DFT results

vacancy-ordered double perovskite Cl6HfRb2 [Fm-3m], Ta-for-Hf substitution, substituted fraction x = 1/4 by mBEEF (remark: doubtful: it includes the strain energy of another functional's geometry) => substitution energy 3.8 eV
MoN6Sc5 [C2/m], O-for-N substitution (site 2 of 2), substituted fraction x = 1/18 by DFT-PBEsol => substitution energy -2.4 eV
CaCu2Ga3 [P6/mmm], Au substituting for Cu, 1 in 12 by MACE-MPA-0 (machine-learned potential) => substitution energy -0.4 eV
B2 RuV, Bi-for-Ru substitution, substituted fraction x = 1/16 by hybrid DFT (HSE06) => substitution energy 3.1 eV
FePt3 [P4/mmm], Nb-for-Fe substitution, substituted fraction x = 1/8 by DFT (r2SCAN) => substitution energy -1.9 eV
CCo2MnSc [P2/m], Fe-for-Co substitution, substituted fraction x = 1/12 by DFT-PBEsol => substitution energy 0.1 eV
Ag2F7InMg [Imma], Tl-for-In substitution, substituted fraction x = 1/4 by DFT (r2SCAN) => substitution energy 3.3 eV
KNa2Cu3P2 [R-3m], Pd substituting for Cu, 1 in 12 by DFT (r2SCAN) => substitution energy -0.1 eV
Au7Zn [Fm-3m], Li substituting for Zn, 1 in 4 by DFT-PBEsol => substitution energy -0.8 eV
Ta2PdSe6 [C2/m], Cl substituting for Se (site 3 of 3), 1 in 30 by SevenNet-l3i5 (machine-learned potential) (remark: doubtful: it includes the strain energy of another functional's geometry) => substitution energy -0.3 eV
hexagonal perovskite Ba5O15Ta4, Sc-for-Ba substitution (site 1 of 3), substituted fraction x = 1/5 by DFT-PBEsol => substitution energy 2.0 eV
SZr [P4/nmm], Ir-for-Zr substitution, substituted fraction x = 1/16 by rMS-RPBEl (remark: doubtful: it includes the strain energy of another functional's geometry) => substitution energy 2.1 eV
O4SiSr2 [Fddd], Sn-for-Si substitution, substituted fraction x = 1/6 by OFR2 (remark: doubtful: it includes the strain energy of another functional's geometry) => substitution energy 4.8 eV
HgO [P3_221], Bi-for-Hg substitution, substituted fraction x = 1/12 by r2SCAN+rVV10 (remark: doubtful) => substitution energy -0.8 eV
NbTa [Fd-3m], Hf-for-Nb substitution, substituted fraction x = 1/16 by DFT (r2SCAN) => substitution energy 0.3 eV
Ba2Mg3In4Al [P-4m2], Pb substituting for In (site 3 of 3), 1 in 16 by hybrid DFT (HSE06) => substitution energy -0.2 eV
Ge6Se7Sn2Te [Cm], In-for-Ge substitution (site 1 of 5), substituted fraction x = 1/12 by MACE-MPA-0 (machine-learned potential) (remark: doubtful: it includes the strain energy of another functional's geometry) => substitution energy -0.3 eV
AsCu2NiS4 [I-42m], Co-for-Cu substitution, substituted fraction x = 1/8 by DFT (r2SCAN) => substitution energy 0.3 eV
Ag2O4SiZn [Pc], Re-for-Zn substitution, substituted fraction x = 1/4 by GAM (remark: doubtful: it includes the strain energy of another functional's geometry) => substitution energy 4.6 eV
2H-S2W [P6_3/mmc], Ba-for-W substitution, substituted fraction x = 1/8 by r2SCAN+rVV10 => substitution energy 6.6 eV
Sb2Se2Te [R-3m], Mg-for-Sb substitution, substituted fraction x = 1/14 by HSE06+D3(BJ) (remark: doubtful) => substitution energy -1.9 eV
B6Y [Pm-3m], Al-for-B substitution, substituted fraction x = 1/24 by DFT-PBEsol => substitution energy 3.4 eV
La2Se3 [P2_1/m], As-for-Se substitution (4-fold site), substituted fraction x = 1/24 by DFT-PBEsol => substitution energy 2.4 eV
Br2Cl4Rb2Zr [C2/m], Y-for-Zr substitution, substituted fraction x = 1/4 by MACE-MPA-0+D3(BJ) (machine-learned potential) => substitution energy -0.7 eV
Ga8S3Se4Te [P3m1], Sn-for-Ga substitution (site 1 of 8), substituted fraction x = 1/24 by r2SCAN+D3(BJ) => substitution energy 1.7 eV
As4MgSn2Zn [I-4], Si-for-As substitution, substituted fraction x = 1/16 by DFT-PBEsol => substitution energy 1.4 eV
Ca4Cu [Cc], Zn-for-Cu substitution, substituted fraction x = 1/6 by optB88-vdW (remark: doubtful: it includes the strain energy of another functional's geometry) => substitution energy -0.3 eV
HfInPd2 [P4/mmm], Mg-for-In substitution, +1.6% biaxial strain in the (001) plane (indexed on the ordered cell), 1 in 8 by rev-vdW-DF2 (remark: doubtful: it includes the strain energy of another functional's geometry) => substitution energy -0.3 eV
α-O8V2Zn3, W-for-Zn substitution (site 2 of 2), substituted fraction x = 1/6 by mBEEF (remark: doubtful: it includes the strain energy of another functional's geometry) => substitution energy 1.7 eV
Si6TaTi2 [C222], Nb-for-Ta substitution, substituted fraction x = 1/4 by DFT (r2SCAN) => substitution energy -0.2 eV
Cd3Hg3S5Se [P1], Al substituting for Hg (site 1 of 3), 1 in 9 by DFT (r2SCAN) => substitution energy -1.9 eV
FeRuTe4 [P2/m], S-for-Te substitution (3-fold site), substituted fraction x = 1/16 by vdW-DF2 => substitution energy -0.1 eV